Calculated properties

- NaTmS2O8 (space group P21/m): HSE06 hybrid DFT net magnetic moment 0.17 μB per atom
- ordered HgAl$_{0.5}$In$_{3.5}$Sb$_4$Te (space group Pm, no. 6): HSE06 hybrid DFT calculated band gap 0.38 eV
- ordered Hg$_{0.4}$Zn$_{0.6}$S$_{0.8}$Se$_{0.2}$ (space group I$\bar{4}$m2, no. 119): DFT-LDA hole mass (harmonic mean over directions) 0.181 m_e
- MnCo4 (space group I4/m), (101) surface, 8.7 Å film: r2SCAN meta-GGA mean distance to the nearest neighbour 2.399 Å, distance between the film's outermost nuclei 8.218 Å, shortest distance between two atoms 2.356 Å
- GaY$_9$Zn$_2$ (space group Cmmm, no. 65): HSE06 hybrid DFT calculated band gap 0.00 eV
- AgBiCu$_4$ (space group F$\bar{4}$3m, no. 216), Mg$_\text{Ag}$ center, 1 out of 4: r2SCAN meta-GGA lattice constant a 7.126 Å, mean distance from the doped site to its 16 nearest neighbours 2.987 Å, change in volume per atom 0.314 %
- Fe3CoSi4 (space group R3), neutral Si-on-Co antisite, 32-atom cell, from the pure elements: DFT (PBEsol) formation energy 1.67 eV
- (010) Cd$_2$MgO$_3$ surface (space group Cc, no. 9), 5.2 Å thin film: r2SCAN meta-GGA surface energy 1.17 J/m²
- Ba$_2$Pd$_4$Sb$_3$Sc (space group C222, no. 21): r2SCAN meta-GGA lattice constant a 6.577 Å, lattice constant b 6.595 Å, lattice constant c 11.15 Å
- Pd$_4$Si$_2$Sr (space group P4$_2$/mnm, no. 136), V$_\text{Pd}$[0] center, 28-atom supercell, elemental reference states: r2SCAN meta-GGA formation energy 1.99 eV
- (100) AsNbOY surface (space group P4/nmm, no. 129), 3.9 Å thin film: TM (remark: doubtful: it includes the strain energy of another functional's geometry) surface energy 1.54 J/m²
- (110) ordered TiGe$_{0.5}$Si$_{1.5}$ surface (space group Pmm2, no. 25), 6.7 Å thin film: HSE06 hybrid DFT (remark: doubtful: it includes the strain energy of another functional's geometry) surface energy 1.51 J/m²
- Ni$_3$Ta$_2$Zn (space group P6$_3$/mmc, no. 194), Mo$_\text{Ta}$ center, 1 out of 12: r2SCAN meta-GGA density of states within about 0.4 eV of the Fermi level 1.033 states/eV per atom
- C$_4$Ge$_{11}$PSi$_{12}$Sn$_4$ (space group Cm, no. 8): DFT (PBEsol) density of states within about 0.4 eV of the Fermi level 0.130 states/eV per atom
- AgGa$_2$Se$_4$ (space group P$\bar{4}$2m, no. 111), Au$_\text{Ag}$ center, 1 out of 4: r2SCAN meta-GGA lattice constant a 5.321 Å, lattice constant c 6.270 Å, mean distance from the doped site to its 4 nearest neighbours 2.576 Å, change in volume per atom -0.441 %
- BPtRh$_2$Sc (space group P2/m, no. 10), Zn$_\text{Pt}$ center, 1 out of 6: r2SCAN meta-GGA lattice constant a 4.153 Å, lattice constant b 4.106 Å, lattice constant c 4.132 Å, mean distance from the doped site to its 2 nearest neighbours 2.337 Å, change in volume per atom 0.121 %
- BeCdSe2 (space group Pna21), (100) surface, 10.1 Å film: HISS electron affinity 3.40 eV
- Mg$_6$SrZn$_4$ (space group P$\bar{6}$m2, no. 187), V$_\text{Mg}$[0] center (11-fold site), supercell of 33 atoms: N12 density of states within about 0.4 eV of the Fermi level 0.413 states/eV per atom
- As$_8$Be$_2$Cd$_2$PbSn$_3$ (space group C2, no. 5): r2SCAN meta-GGA calculated band gap 0.00 eV
- BiNbO4 (space group C2/c), (010) surface, 11.2 Å film: r2SCAN meta-GGA electron affinity 4.49 eV
- BaScCuSe3 (space group Cmcm): MACE-MPA-0 (machine-learned potential) elastic Debye temperature 250.9 K
- GeTe$_6$Ti (space group C2/m, no. 12): HSEsol+SOC calculated band gap 0.46 eV
- (110) Ir$_3$Pt surface (space group P4/mmm, no. 123), 5.8 Å thin film: HSE06 hybrid DFT calculated band gap 0.00 eV
- As$_2$STe$_2$ (space group R$\bar{3}$m, no. 166), 2D slab, 1 layer thick: PET-OMat-S+D3(BJ) (machine-learned potential) cleavage energy 0.43 J/m²
- rhombohedral BiFeO$_3$ (space group R3c, no. 161), Cu$_\text{Fe}$ center, 1 out of 8: HSE06 hybrid DFT lattice constant a 5.563 Å, lattice constant c 13.92 Å, mean distance from the doped site to its 6 nearest neighbours 2.009 Å, change in volume per atom -0.978 %
- C$_2$HfN$_3$Ti$_4$ (space group C2/m, no. 12): TM density of states within about 0.2 eV of the Fermi level 0.327 states/eV per atom
- (100) perovskite CrInO$_3$ surface, 10.7 Å thin film: optB88-vdW (remark: not the ground state) largest spin moment on one atom 2.754 μB
- Ti3GaO (space group Cmcm), Zr substituting for Ti (site 2 of 2), 1 in 18: DFT (PBEsol) substitution energy 0.35 eV
- Hf2TiMoN2 (space group Amm2): PET-OMAD-S (machine-learned potential) volume 13.5 Å³ per atom
- (100) GeIrMg surface (space group P4/nmm, no. 129), 12.2 Å thin film: PET-OMat-S (machine-learned potential) surface energy 1.23 J/m²
- Si$_{11}$Sn$_3$ (space group I$\bar{4}$m2, no. 119), V$_\text{Si}$[0] center (site 6 of 6), Sn-rich environment, 28 atoms per supercell: r2SCAN meta-GGA formation energy 3.81 eV
- BiO$_4$Y (space group C2/c, no. 15): DFT-LDA calculated band gap 0.94 eV